Within DFT-r2SCAN, Nb (space group Im-3m) (in shear on (112) along [-1-11], other stresses relaxed) is found to have a Nb–Nb distance for the most elongated Nb–Nb neighbor pair under 0% shear strain of 3.303 angstrom and a Nb–Nb distance for the most elongated Nb–Nb neighbor pair under 1.4% shear strain of 3.310 angstrom.